DFT results

r2SCAN+rVV10 gives the band of the in-plane vibration of H bonded to three Rh (the higher in wavenumber of 2 such; one mode per cell) at the reacting site before the step Br* + H* → HBr (earlier: HBr dissociates at a bond to H) on bare rhodium (111) substrate (1.0 nm² cell) (remark: not checked against measurements) a surface-normal component of the infrared intensity per cell of 0.0 km/mol.
DFT-PBEsol gives the band of the up-and-down vibration of H bonded to three Mo (mixed with the in-plane vibration of H bonded to three Mo; one mode per cell) at the reacting site after the step NH2* → NH* + H* (earlier: NH2 is adsorbed alone) on bare molybdenum (110) substrate (1.1 nm² cell) (remark: not checked against measurements; the product may have lower forms) a surface-normal component of the infrared intensity per cell of 0.7 km/mol.
rev-vdW-DF2 gives the band of the Sn-H stretch of SnH3 bonded to Ge (one mode per cell) at the reacting site after the step SnH4(g) → SnH3* + H* (at neighbouring atoms of two dimers in one row (bare Ge and bare Ge)) on silicon (001) (clean, 2x1 reconstruction) (2.4 nm² cell) (remark: not checked against measurements; the product may have lower forms) a surface-normal component of the infrared intensity per cell of 20 km/mol.
DFT-PBEsol gives the band of the bend of OH bonded to Ga and In (the lower in wavenumber of 2 such; one mode per cell) at the reacting site after the step O-H* + O-MoO2Cl* → (O)2MoO2* + HCl (earlier: MoO2Cl2 binds at O-H and loses Cl as HCl) on amorphous InGaZnO4 surface model (OH coverage = 6.9 nm⁻²) (1.2 nm² cell) (remark: not checked against measurements; one small patch, and a learned potential made the glass; the product may have lower forms) a surface-normal component of the infrared intensity per cell of 4.7 km/mol.
DFT-PBEsol predicts that the band of the bend of OH bonded to Hf (one mode per cell) at the reacting site before the step O-H* + TiCl4 → O-TiCl3* + HCl on hydroxylated (-111)-oriented monoclinic HfO2 surface with 2.3 × 10¹⁴ terminal and 2.3 × 10¹⁴ bridging OH per cm² (1.3 nm² cell) (remark: not checked against measurements) has a surface-normal component of the infrared intensity per cell of 16 km/mol.
r2SCAN+rVV10 gives the band of the bend of OH bonded to two Al (the 3rd highest in wavenumber of 3 such; one mode per cell) at the reacting site before the step O-H* + HfBr4 → O-HfBr3* + HBr on hydroxylated α-Al2O3(0001) surface with 15.3 bridging OH groups per nm² (1.4 nm² cell) (remark: not checked against measurements; less sure, as it couples to atoms that were held) a surface-normal component of the infrared intensity per cell of 2.2 km/mol.
r2SCAN+rVV10 gives the band of the bend of OH bonded to Hf and Si (one mode per cell) at the reacting site before the step O-Hf(NEtMe)(OH)2* + H2O → O-Hf(OH)3* + HNEtMe (earlier: Hf(NEtMe)4 binds at O-H and loses NEtMe as HNEtMe, then H2O replaces the grafted group's NEtMe with OH, releasing HNEtMe (twice)) on alpha-cristobalite SiO2 (101) surface carrying 4.9 × 10¹⁴ single silanols/cm² (1.6 nm² cell) (remark: not checked against measurements) a surface-normal component of the infrared intensity per cell of 31 km/mol.
rev-vdW-DF2 predicts that the band of the bend of OH bonded to Hf and two La (the highest in wavenumber of 4 such; one mode per cell) at the reacting site after the step O-HfCl3* + H2O → O-HfCl2(OH)* + HCl (earlier: HfCl4 binds at O-H and loses Cl as HCl) on hydroxyl-terminated hexagonal La2O3(0001) with a surface OH density of 10.0 nm⁻² (1.2 nm² cell) (remark: not checked against measurements; one of several forms of this termination; the product may have lower forms) has a surface-normal component of the infrared intensity per cell of 75 km/mol.
DFT-PBEsol predicts that the band of the rock of CH3 bonded to N (the 2nd highest in wavenumber of 3 such; 3 modes per cell) at the reacting site after the step O-H* + Hf(NMe2)4 → O-Hf(NMe2)3* + HNMe2 on Si0.5Ge0.5(100) with OH on the Si atom and H on the Ge atom of every dimer, alternating sides along the row (1.2 nm² cell) (remark: not checked against measurements; one random arrangement of the alloy; the product may have lower forms) has a surface-normal component of the infrared intensity per cell of 2.1 km/mol.
r2SCAN+rVV10 gives the band of the rock of NH2 bonded to two Ru (one mode per cell) at the reacting site before the step NH2* → NH* + H* (earlier: NH2 is adsorbed alone) on bare ruthenium (0001) substrate (1.0 nm² cell) (remark: not checked against measurements) a surface-normal component of the infrared intensity per cell of 0.0 km/mol.
DFT-PBEsol predicts that the band of the free S-H stretch of hydrogen-bonded SH2 bonded to Zn (mixed with the S-H stretch of SH bonded to Zn; one mode per cell) on zinc-blende ZnS(110) slab bearing two intact H2S, one SH and one H for every three surface Zn atoms (1.2 nm² cell) (remark: not checked against measurements; rough, from few k-points) has a total in-plane IR intensity per cell (both components added) of 16 km/mol.
r2SCAN+rVV10 predicts that the band of the antisymmetric N-C stretch of CH3 bonded to N (3 modes per cell) at the reacting site after the step Ge-H* + Hf(NMe2)4 → Ge-Hf(NMe2)3* + HNMe2 on hydrogen-terminated germanium (111) with one hydrogen atom on every surface atom (1.2 nm² cell) (remark: not checked against measurements; the product may have lower forms) has a surface-normal component of the infrared intensity per cell of 11 km/mol.
DFT-PBEsol predicts that the band of the symmetric N-H stretch of weakly hydrogen-bonded NH2 bonded to Hf and Si (the higher in wavenumber of 2 such; one mode per cell) at the reacting site before the step N-HfCl(NH2)2* + NH3 → N-Hf(NH2)3* + HCl (earlier: HfCl4 binds at N-H and loses Cl as HCl, then NH3 replaces the grafted group's Cl with NH2, releasing HCl (twice)) on (0001)-oriented β-Si3N4 with 6.0 NH2 and 6.0 NH surface species per nm² (1.5 nm² cell) (remark: not checked against measurements) has a surface-normal component of the infrared intensity per cell of 0.7 km/mol.